Computed values

Formula, Symmetry, System, Method, Remark, Conduction-band effective mass [m0]
Mo4SeTe7, P3m1, +0.5% biaxial strain in the (0001) plane, rev-vdW-DF2, doubtful, 0.80
PbSnI4, R-3m, +1% biaxial strain in the (0001) plane, optB88-vdW, -, 0.37
trigonal Mo2S3Se, "P3m1, trigonal", "ε = -3% along [0001], all other strain components zero", vdW-DF-cx, -, 0.57
tetragonal SnHfSrBaO6, "P4/nmm, tetragonal", -, GGA-PBEsol, -, 0.31
hexagonal InB5N6, "P-62m, hexagonal", at p = 4 GPa, GFN1-xTB (tight binding), -, 0.36
monoclinic TaScSr2O6, "C2/m, monoclinic", -, GGA-PBE, -, 0.68
magnesium oxide, -, -0.75% uniaxial strain parallel to [110], GGA-PBE, -, 0.34
monoclinic CdMgCl4, "P2/m, monoclinic", -, PBE+D3(BJ), -, 0.42
trigonal Sc3YIn4N8, "P3m1, trigonal", ε_biax = -2% in the (11-20) plane, GGA-PBEsol, -, 0.20
demicheleite-(Br) (BiSBr), Pnma, -, PBE+D3, -, 0.38
tetragonal NaLaOS, "P4/nmm, tetragonal", -, GGA-PBE, -, 0.38
NaPdPSe4, I4/mcm, -1.5% biaxial strain in the (100) plane, GGA-PBEsol, -, 0.36
trigonal HfSi5C6, "P3m1, trigonal", -, r2SCAN meta-GGA, -, 0.93
monoclinic Ga4Te2SeS, "Cm, monoclinic", -, DFT-LDA, -, 0.30
monoclinic SnCd2SiN4, "Pc, monoclinic", -, GGA-PBE, -, 0.13
trigonal GaCoNa2O4, "P-3m1, trigonal", -, DFT-LDA, -, 1.83